Simulation summary

amorphous HfO2 with 6.7 F per nm², surface Hf atom (bonded to 3 O, 3 F and H, and to C and Zn of the adsorbate; 2.6 Å below the adsorbate-free surface's top heavy atom) beside intact adsorbed ZnEt2, coverage 0.84 per nm² / PBEsol ΔSCF on r2SCAN+rVV10 geometries (remark: its lab check passed, but had no case like this; one small patch, and a learned potential made the glass; the surface is metastable, as it has a lower form; a bond of the surface opens; less sure for a transition metal in a compound) / core-level Hf 4f7/2 binding-energy shift (relative to the substrate's own line): 0.52 eV